Within r²SCAN on HSE06 geometries, a C–La defect pair (C_O–La_Zr) in ordered Hf0.5Zr0.5O2 (No. 7) (polar orthorhombic phase, Hf and Zr in alternate (001) planes, charge 0, spin 1/2, on the O site with 1 Hf and 2 Zr at a mean 2.11 Å, about C1 symmetry, nucleus: O with 2 Zr at 2.00 to 2.20 Å and 1 Hf at 2.10 Å, 2.85 Å from the atom with the most spin) is found to have an e²qQ/h for ¹⁷O of 0.91 MHz and a N↑ − N↓ in the atom's Voronoi cell of 0.026 electrons.

Within r²SCAN on HSE06 geometries, a substitutional Mn impurity at the Mg site in MgO (magnesium monoxide) (charge +1, spin 2, about D4h symmetry, nucleus: O with 5 Mg at 2.08 to 2.10 Å and 1 Mn at 2.16 Å, 2.16 Å from the atom with the most spin, mean of 2 alike) is found to have an e²qQ/h for ¹⁷O of -0.60 MHz and a N↑ − N↓ in the atom's Voronoi cell of 0.090 electrons.

A F–vacancy defect pair (F_O–V_O) in zircon (ZrSiO4) (charge 0, spin 1/2, about Cs symmetry, nucleus: O with 1 Si at 1.63 Å and 2 Zr at 2.14 to 2.29 Å, 5.11 Å from the atom with the most spin) was studied in r²SCAN on HSE06 geometries (remark: this charge is never the stable one), where its e²qQ/h for ¹⁷O equals -2.68 MHz and its N↑ − N↓ in the atom's Voronoi cell equals 0.007 electrons.

Within r²SCAN on HSE06 geometries, a C–P defect pair (C_N–P_Si) in Si2N2O (disilicon dinitride oxide) (No. 36) (charge +1, spin 1/2, about C1 symmetry, nucleus: O with 2 Si at 1.62 to 1.63 Å, 2.82 Å from the atom with the most spin) is found to have an e²qQ/h for ¹⁷O of -5.04 MHz and a N↑ − N↓ in the atom's Voronoi cell of 0.023 electrons.

C on Al's site next to Cl on O's site in alpha-Al2O3 (R-3c) (charge +1, spin 1/2, about C1 symmetry, nucleus: O with 1 C at 1.35 Å and 2 Al at 1.87 to 2.17 Å, 1.35 Å from the atom with the most spin) was studied in r²SCAN on HSE06 geometries, where its e²qQ/h for ¹⁷O equals -8.81 MHz and its N↑ − N↓ in the atom's Voronoi cell equals 0.050 electrons.

Within HSE06, a substitutional Ir impurity at the Ti site in rutile (titanium(IV) oxide) (charge +2, spin 3/2, about D2h symmetry, nucleus: O with 3 Ti at 1.93 to 2.00 Å, 4.56 Å from the atom with the most spin, mean of 8 alike) (remark: the sign means little, as η is near 1) is found to have an e²qQ/h for ¹⁷O of -1.46 MHz and a ηQ of 0.99.

N on O's site next to Y on Ge's site in alpha-quartz GeO2 (P3121) (charge 0, spin 1, about C1 symmetry, nucleus: O with 1 Ge at 1.71 Å and 1 Y at 2.09 Å, 2.82 Å from the atom with the most spin) was studied in r²SCAN on HSE06 geometries, where its e²qQ/h for ¹⁷O equals -5.72 MHz and its N↑ − N↓ in the atom's Voronoi cell equals 0.042 electrons.

Within r²SCAN on HSE06 geometries, Ge on Y's site next to a vacancy of Y in cubic Y2O3 (Ia-3) (charge -1, spin 1/2, on the Y site with 6 O at a mean 2.28 Å and the Y site with 6 O at a mean 2.28 Å, about C1 symmetry, nucleus: O with 4 Y at 2.20 to 2.33 Å, 2.89 Å from the atom with the most spin) (remark: this charge is never the stable one) is found to have an e²qQ/h for ¹⁷O of 0.86 MHz and a N↑ − N↓ in the atom's Voronoi cell of 0.035 electrons.

Within r²SCAN on HSE06 geometries, a N–Ti defect pair (N_O–Ti_Hf) in monoclinic hafnium(IV) oxide (No. 14) (charge 0, spin 1/2, on the O site with 3 Hf at a mean 2.08 Å, about C1 symmetry, nucleus: O with 1 Ti at 1.87 Å and 2 Hf at 2.12 to 2.19 Å, 2.65 Å from the atom with the most spin) (remark: this charge is never the stable one) is found to have an e²qQ/h for ¹⁷O of -1.31 MHz and a N↑ − N↓ in the atom's Voronoi cell of 0.064 electrons.

S on O's site next to interstitial H in α-quartz SiO2 (P3221) (charge 0, spin 1/2, about C1 symmetry, nucleus: O with 2 Si at 1.61 Å, 2.55 Å from the atom with the most spin) was studied in r²SCAN on HSE06 geometries (remark: this charge is never the stable one), where its e²qQ/h for ¹⁷O equals -5.22 MHz and its N↑ − N↓ in the atom's Voronoi cell equals 0.016 electrons.

Fe on Ga's site next to Zr on Ga's site in beta-Ga2O3 (C2/m) (charge +1, spin 5/2, on the Ga site with 6 O at a mean 2.00 Å and the Ga site with 6 O at a mean 2.00 Å, about C1 symmetry, nucleus: O with 2 Ga at 1.84 to 1.95 Å and 1 Fe at 1.92 Å, 1.92 Å from the atom with the most spin) was studied in r²SCAN on HSE06 geometries, where its e²qQ/h for ¹⁷O equals 3.89 MHz and its N↑ − N↓ in the atom's Voronoi cell equals 0.179 electrons.

Within r²SCAN on HSE06 geometries, Ca on Zr's site next to Ta on Zr's site in monoclinic ZrO2 (P21/c) (charge 0, spin 1/2, about C1 symmetry, nucleus: O with 2 Zr at 2.01 Å and 1 Ca at 2.31 Å, 2.89 Å from the atom with the most spin) (remark: this charge is never the stable one) is found to have an e²qQ/h for ¹⁷O of 1.47 MHz and a N↑ − N↓ in the atom's Voronoi cell of 0.039 electrons.